Simulation summary

At the HSE06+SOC level, conduction electrons in K$_3$NO$_4$ [Pnma, #62] shows a Seebeck coefficient (1e+18 cm⁻³ doping, 900 K) of -563 μV/K, a Seebeck coefficient (1e+19 cm⁻³ doping, 900 K) of -366 μV/K and a Seebeck coefficient (1e+20 cm⁻³ doping, 900 K) of -180 μV/K.
At the r2SCAN+SOC level, conduction electrons in rock-salt SrS [Fm-3m, #225] shows a (S²σ/τ)_max at T = 300 K of 10 ×10¹⁰ W/(m K² s), a (S²σ/τ)_max at T = 600 K of 29 ×10¹⁰ W/(m K² s) and a (S²σ/τ)_max at T = 900 K of 52 ×10¹⁰ W/(m K² s).